According to r2SCAN meta-GGA, orthorhombic Ni2MgH3 [Cmce, no. 64] has a bulk modulus K of 128 GPa.

At the r2SCAN meta-GGA level, tetragonal Ga2Zn2CuV [P4/mmm, no. 123] shows a bulk modulus K of 125 GPa.